m-hafnium(IV) oxide, substitutional Ca impurity at the Hf site complexed with a substitutional Y impurity at the Hf site; HSE06 (remark: the host may rearrange around Ca_Hf–Y_Hf(0)); net spin moment (charge 0): 1 μB